DFT results

Compound; Space group; Case; Theory; Remark; Result
Sn2Ni2ScLa; P-3m1; -; PBEsol+DMFT; -; "largest lasting magnetic moment of any d shell in the paramagnetic regime 0.059 μ_B; instantaneous d-shell moment (maximum over sites) 0.988 μ_B; quasiparticle mass enhancement 1.186"
AlRhRuSi; F-43m; -; r2SCAN+D3(BJ); -; ΔH_f -0.88 eV per atom
(11-20) ZnSrOTe surface; P6_3mc; film thickness 6.2 Å; HSE06; -; IP 5.33 eV
(0001) Pd6La2B surface; R-3m; film thickness 10.3 Å; r2SCAN; -; density of states within about 0.2 eV of the Fermi energy 0.302 states/eV per atom
(001) TlCl surface; Fm-3m; film thickness 15.8 Å; TASK; -; E_vac − E_CBM 1.19 eV
ordered Ge0.6Si0.4; I4_1/amd; -; r2SCAN; -; "lattice constant a 3.943 Å; c lattice constant 27.81 Å"
Ga2In4P5As; Pm; neutral In vacancy (V_In) (site 2 of 4), cell size N_atoms = 24; vdW-DF-cx; doubtful: the moment doesn't fit the electron count, so bands are partly filled on this k-mesh; "net spin magnetisation per cell 0.705 μ_B; maximum atom-resolved spin moment 0.204 μ_B"
Ga3Pt4ScLa2; P-4m2; neutral Pt vacancy (V_Pt) (site 3 of 3), cell size N_atoms = 30; r2SCAN; -; density of states within about 0.4 eV of the Fermi energy 0.683 states/eV per atom